Calculated properties

formula	symmetry	case	functional	formation enthalpy [eV/atom]	experiment
cubic SeZn	-	-	r²SCAN	-0.85	formation enthalpy -163.2 kJ/mol (zincblende, 300 K)
alpha-Ta2C	P-3m1	-	r2SCAN+rVV10	-0.71	formation enthalpy -197.5 kJ/mol (298 K)
lanthanum vanadium oxide (LaVO4)	I41/a, #88	no spin	r²SCAN	-3.27	-
cesium copper zirconium fluoride (Cs2Cu3ZrF12)	R-3m, #166	-	r²SCAN	-2.76	-
RbFe2F6	Imma	-	r²SCAN	-2.70	-
FeLa2O2S2	Ibam, #72	-	r²SCAN	-2.62	-
cesium mercury nickel chloride (Cs2HgNiCl6)	I4/mmm, #139	-	r²SCAN	-1.48	-
manganese vanadium fluoride (MnVF6)	P42nm, #102	-	r2SCAN+U	-2.99	-
silver lead telluride (Ag2PbTe2)	P-3m1, #164	-	r2SCAN+rVV10	-0.22	-
strontium gadolinium platinum boride (SrGdPt8B2)	P6/mmm, #191	-	r²SCAN	-0.76	-
gallium vanadium molybdenum oxide (GaVMoO7)	Pm, #6	-	GGA-PBE	-2.00	-
Ti-Nb-Ga compound Ti2Nb7Ga	P4/mmm, #123	-	GGA-PBE	-0.11	-
potassium lithium niobium oxide (KLi2NbO4)	Cc, #9	-	r2SCANh	-2.51	-
As3Fe2Ge3	C2, #5	-	r²SCAN	0.12	-
potassium iron titanium oxide (KFeTi3O8)	Cm, #8	-	r2SCAN+U	-2.87	-
Rb2LuIO6	Fm-3m	-	r²SCAN	-1.80	-